## monoclinic C13H9AgN4O3 [Cc]
r2SCAN+rVV10 results
compression modulus: 18 GPa

## triclinic Na2HPO4·H2O [P-1]
r2SCAN results
slope of Eg versus pressure: 128 meV/GPa
calculated volume deformation potential of the band gap aV: -5.54 eV
calculated hydrostatic deformation potential of the lowest direct gap (dE/d ln V): -5.52 eV
inverse volume compressibility: 43.3 GPa